Q: What does LAK give for CuPdAu2Ni2Sn4 in P3m1 (1 + 1 superlattice) (remark: doubtful: it includes the strain energy of another functional's geometry)?
A: The formation energy is 0.00 eV/atom.